Sc2NCl2 (space group P-3m1, trigonal) | vdW-DF3-opt2 | magnetic moment: 0.00 μB/atom
V4Mo2O13 (space group P1, triclinic) | r²SCAN+U (remark: the magnetic order is undecided) | magnetic moment: 0.32 μB/atom
rhombohedral Sb (space group R-3m, rhombohedral) | r²SCAN+rVV10 | magnetic moment: 0.00 μB/atom
Ba4OF3 (space group R-3m, rhombohedral) | DFT-r2SCAN | magnetic moment: 0.00 μB/atom
FeCo3Ge (space group Cmcm, orthorhombic) | DFT-r2SCAN | magnetic moment: 1.51 μB/atom
Ga3Ge (space group Fm-3m) | DFT-r2SCAN | magnetic moment: 0.00 μB/atom
Li2HgTl (space group P4/mmm, tetragonal) | r²SCAN+rVV10 | magnetic moment: 0.00 μB/atom
Cu2SiSe3 (space group Cc, monoclinic) | HSEsol | magnetic moment: 0.00 μB/atom
KSbS2 (space group C2/c) | HSE06+D3 | magnetic moment: 0.00 μB/atom
Ti5O2 (space group C2/c, monoclinic) | r²SCAN+rVV10 | magnetic moment: 0.00 μB/atom
double perovskite Ba2TmNbO6 | DFT-r2SCAN (remark: 4f moments left out) | magnetic moment: 0.00 μB/atom
Rb3BiO3 (space group P2_13, cubic) | r²SCAN+rVV10 | magnetic moment: 0.00 μB/atom
monoclinic Y2MoO6 | DFT-r2SCAN | magnetic moment: 0.00 μB/atom
RbSbS3 (space group P2_1, monoclinic) | r²SCAN+rVV10 | magnetic moment: 0.00 μB/atom
Ca2Si2Sb3P (space group C2, monoclinic) | r²SCANh | magnetic moment: 0.00 μB/atom
NdAuGa3 (space group I4mm) | DFT-r2SCAN (remark: 4f moments left out) | magnetic moment: 0.00 μB/atom
LiZnPS4 (space group I-4) | DFT-r2SCAN | magnetic moment: 0.00 μB/atom
LaRhCu (space group Imma) | DFT-r2SCAN | magnetic moment: 0.00 μB/atom
huntite-type YGa3(BO3)4 (space group R32) | DFT-HSE06 | magnetic moment: 0.00 μB/atom
SrCu3Ge4O12 (space group Im-3, cubic) | r²SCAN+U | magnetic moment: 0.15 μB/atom
alpha-Al2O3 (space group R-3c) | r²SCAN+rVV10 | magnetic moment: 0.00 μB/atom
K3Al2(PO4)3 (space group Pna2_1, orthorhombic) | r²SCAN+rVV10 | magnetic moment: 0.00 μB/atom
GdCoRu (space group Imma) | DFT-r2SCAN | magnetic moment: 1.71 μB/atom
Cu3AsSeS3 (space group Cm, monoclinic) | DFT-r2SCAN | magnetic moment: 0.00 μB/atom